Calculated properties

With HSE06+rVV10 on r2SCAN+rVV10 geometries, we obtain for one Sr atom on free-standing monolayer 1H-WS2 with one S vacancy in the upper face (remark: not checked against measurements; assumes that the spin changes freely) a ΔE‡ for downward passage through the sheet, relative to the landing site on the upper face of 10.15 eV and a through-layer migration barrier for an atom landing on the lower face, relative to its landing site of 8.52 eV.
Calculations on single Ca atom on free-standing monolayer 1H-WS2 with a V_WS3 vacancy complex (one W and three neighbouring S, cut from the upper face) with rev-vdW-DF2 on r2SCAN+rVV10 geometries (remark: not checked against measurements; leaving the opening costs more) yield a ΔE‡ for downward passage through the sheet, relative to the landing site on the upper face of 1.18 eV and a through-layer migration barrier for an atom landing on the lower face, relative to its landing site of 1.03 eV.
Calculations on single In atom on a freestanding h-BN sheet, one layer thick, with one B atom removed with HSE06+rVV10 on r2SCAN+rVV10 geometries (remark: not checked against measurements; leaving the opening costs more) yield a penetration barrier through the sheet from the landing site of 1.13 eV.
With RPBE on r2SCAN+rVV10 geometries, we obtain for lone indium atom on a free-standing one-layer 1H-MoS2 membrane with one missing S atom in the top face (remark: not checked against measurements) a ΔE‡ for downward passage through the sheet, relative to the landing site on the upper face of 6.88 eV and a through-layer migration barrier for an atom landing on the lower face, relative to its landing site of 6.52 eV.
With r2SCAN+rVV10, we obtain for lone ruthenium atom on a free-standing one-layer 1H-WSe2 membrane with one missing Se atom in the top face (remark: not checked against measurements; from below, a trap on the path costs more to leave; assumes that the spin changes freely) a ΔE‡ for downward passage through the sheet, relative to the landing site on the upper face of 3.71 eV and a through-layer migration barrier for an atom landing on the lower face, relative to its landing site of 0.95 eV.
With HSE06+rVV10 on r2SCAN+rVV10 geometries, we obtain for one Y adatom on a free-standing one-layer h-BN sheet with a single B vacancy whose 3 rim atoms are O in place of the host atoms (remark: not checked against measurements) a penetration barrier through the sheet from the landing site of 2.50 eV.
With rev-vdW-DF2 on r2SCAN+rVV10 geometries, we obtain for single Mg atom on a freestanding h-BN sheet, one layer thick, with one N atom removed (remark: not checked against measurements) a ΔE‡ for downward passage through the sheet, relative to the landing site on the upper face of 3.40 eV and a through-layer migration barrier for an atom landing on the lower face, relative to its landing site of 3.40 eV.
With rev-vdW-DF2 on r2SCAN+rVV10 geometries, we obtain for Mo adatom on free-standing DV-graphene (remark: not checked against measurements; leaving the opening costs more) a penetration barrier through the sheet from the landing site of 1.73 eV.